Calculated properties

| formula | symmetry | system | method | ionization energy [eV] | measured |
|---|---|---|---|---|---|
| berndtite (tin disulfide) | P$\bar{3}$m1, no. 164 | free-standing 2D crystal, 4-layer slab | PBEsol+D3(BJ) | 6.61 | SnS2 (P-3m1): ionisation energy = 6.54 eV |